Computed values

Formula; Space group; Case; Functional; Remark; Result; lab value
zirconium tin sulfide (ZrSn3S8); #12; free-standing 2D crystal, 2 layers thick; revTPSS; -; calculated VBM–CBM gap 0.8 eV; -
SnGeP4O14; P1; Si substituting for P (site 3 of 4), 12.5% Si; DFT (PBE); -; "cell spin magnetic moment 1 Bohr magnetons; maximum spin magnetic moment on a single atom 0.132 Bohr magnetons"; -
rubidium bromide; #221; -; PET-MAD-S 1.6 (machine-learned potential); -; heat of formation -2.1 eV atom⁻¹; RbBr (Fm-3m): formation enthalpy -95.82 kcal/mol (298 K)
cadmium aluminum tin antimonide (CdAl2SnSb4); #8; (010) slab, slab thickness = 6.7 Å; DFT (PBEsol); -; surface energy σ 0.5 J m-2; -
Bi2SbAsSeTe5; #6; free-standing 2D crystal, 2 layers thick; PBE+D4; doubtful; EA 4.6 eV; -
SnGeSiN4; #11; neutral Si antisite on the Ge site, 28-atom supercell; HSE06 hybrid DFT; -; "calculated largest Eg near the Fermi energy 3.376 eV; calculated HOMO-LUMO gap 3.376 eV"; -
Al2NP; #156; Ge-on-Al substitution (3-fold site), 1 in every 18 substituted; MACE-MPA-0 (machine-learned potential); -; energy of substitution 2.5 eV; -
Ga4GeS8; #12; (110) slab, slab thickness = 3.5 Å; r2SCAN meta-GGA; doubtful: the cells may differ in a second way, such as a distortion that only some of them made, so their differences needn't come from the stated change; EA 5.0 eV; -
molybdenum rhenium sulfide (MoReS4); #2; Se-on-S substitution (site 3 of 4), 1 in every 16 substituted; PBE+D3(BJ); -; "a-axis length 3.127 Å; length of lattice vector b 5.449 Å; lattice parameter c 12.52 Å; mean dopant-site bond length (CN = 3) 2.536 Å; relative change in mean atomic volume 1.294 %"; -
Na3Ag2Cl5; C2/m; -; DFT (PBE); without LO-TO splitting; highest Γ-point phonon frequency 194 cm^-1; -
Ag-Al compound AgAl; -; (11-20) slab, thickness ≈ 9 Å; DFT (PBE); -; "a-axis length 4.404 Å; length of lattice vector b 5.161 Å; average nearest-neighbor distance ⟨dNN⟩ 2.710 Å; thickness excluding van der Waals radii 7.176 Å"; -
InGaPSb; #156; +2% biaxial strain in the (0001) plane, indexed on the ordered cell; DFT (PBE); -; "a-axis length 4.359 Å; lattice parameter c 7.104 Å"; -
bismite (bismuth(III) oxide); -; (010) slab, slab thickness = 8.1 Å; HSE06@PBE; -; IP 5.9 eV; -
SiGe3H; -; sheet, with Cl for the outermost H; HSE06 hybrid DFT; -; calculated Eg (direct) 0.966 eV; -
Ir-Co-Ni-Al compound IrCo2NiAl4; #123; Fe-on-Ni substitution, 1 in every 4 substituted; DFT-LDA; doubtful; cell spin magnetic moment 0.003 Bohr magnetons; -
Ni-Pt compound NiPt; -; (110) slab, thickness ≈ 8 Å, indexed as {100} in the underlying cubic cell, Au substituted for the outermost Pt; DFT (PBE); -; net spin moment 0.4 μB/atom; -